DFT results

According to TASK, ordered CsRhSe₁.₅S₀.₅ [Cm] has a calculated energy gap of 1.32 eV.
According to TM, the (100) facet of yttrium manganese silicide YMn₂Si₂ [I4/mmm] (3.8 Å thick film) (remark: doubtful) has a spin polarization near the Fermi level of -27.94 %.
At the r2SCAN meta-GGA level, a (10-10) film of ZrAuIn (about 12 Å thick (on the ordered crystal's own axes), with Ag for the outermost Au) shows a calculated energy gap of 0.00 eV.
According to rVV10, Ta4WTe10 [Cm] has a DOS near E_F (about ±0.4 eV) of 0.631 states/eV per atom.
According to optB88-vdW, a neutral vacancy on the C sublattice (V_C) in Nb₂WCN₂ [P6̄m2] (24-site supercell) has a DOS near E_F (about ±0.4 eV) of 0.399 states/eV per atom.
At the HSE12s level, the (100) facet of rubidium chloride RbCl₃ [P1̄] (22.0 Å thick film) (remark: doubtful: the run may have ended in a false, metastable or unconverged electronic or spin state) shows an ionization energy of 7.98 eV.
At the r2SCAN meta-GGA level, the (10-10) surface of Sc3NiAl5 [P-62m] (17.3 Å film) shows a DOS near E_F (about ±0.2 eV) of 0.551 states/eV per atom.
At the SCAN level, the (001) facet of Li₂O (dilithium oxide) [P4₂/mnm] (13.8 Å thick film) shows a calculated min. direct gap of 3.755 eV.
At the r2SCAN meta-GGA level, the (101̄0) facet of Y-Ag-Sn compound YAgSn [P6₃mc] (4.0 Å thick film) shows an average nearest-neighbour interatomic distance of 2.862 Å, a distance between the top and bottom atomic planes of the slab of 2.709 Å and a shortest interatomic distance of 2.726 Å.
According to HSE06 hybrid DFT, SrHN [Cmcm] has a V/N of 15.0 Å³ per atom.
At the r2SCAN+SOC level, Ta substituting for Nb (Ta_Nb) in Cs₂RbNbOF₅ [I4mm] (sublattice concentration 1/4) (remark: doubtful: a missing or small moment may come from starting with too little spin, or none) shows a DOS near E_F (about ±0.4 eV) of 0.281 states/eV per atom.
At the HSE06 hybrid DFT level, the (11-20) surface of NaBeSb [P63/mmc] (6.2 Å film) shows an E_vac − E_CBM of 3.32 eV.
According to r2SCAN meta-GGA, K substituting for Sr (K_Sr) (16-fold site) in Sr-Ga compound Sr₅Ga₉ [R3̄m] (sublattice concentration 1/10) has a DOS near E_F (about ±0.4 eV) of 0.367 states/eV per atom.
At the HSE06 hybrid DFT level, the (010) facet of barium tungsten nitride BaWN₃ [C2/m] (7.7 Å thick film) shows a γ_surf of 0.66 J/m^2.
At the SOGGA level, Sn substituting for Cu (Sn_Cu) (site 2 of 2) in Cu₃AsS₄ [Pmn2₁] (sublattice concentration 1/12) shows a DOS near E_F (about ±0.4 eV) of 0.426 states/eV per atom.
According to HSEsol, Fe4CoIr7 [Cmmm] (remark: not the ground state) has a net magnetic moment μ of 1.44 μB/atom.